Computed values

Compound & Space group & System & Method & Remark & Result & experimental value \\
\hline
Sc3In2GaN6 & Pm & Cd substituting for Sc (site 3 of 3), 1 in 12 & r²SCAN & doubtful: the moment doesn't fit the electron count, so bands are partly filled on this k-mesh & calculated maximum gap around the Fermi energy 1.284 eV; calculated HOMO-LUMO energy gap ΔE_HL 0.000 eV & - \\
orthorhombic Zn3STe2 & C222 & Te_Zn⁰ (next to 2 S and 2 Te), 24-atom cell & HSE & - & calculated maximum gap around the Fermi energy 0.941 eV; calculated HOMO-LUMO energy gap ΔE_HL 0.941 eV & - \\
orthorhombic-II hafnium oxide & - & Lu_Hf, 1 in 8 & DD-RSH-CAM & doubtful: the run may have ended in a false, metastable or unconverged electronic or spin state & calculated maximum gap around the Fermi energy 4.710 eV; calculated HOMO-LUMO energy gap ΔE_HL 0.000 eV; largest atomic spin magnetic moment 0.507 μ_B & undoped HfO2 (monoclinic, P21/c): band gap = 5.7 eV \\
cubic calcium metasilicate perovskite & - & Sr_Ca, 7.14% Sr & evGW@r2SCAN & - & calculated maximum gap around the Fermi energy 6.925 eV; calculated HOMO-LUMO energy gap ΔE_HL 6.925 eV & - \\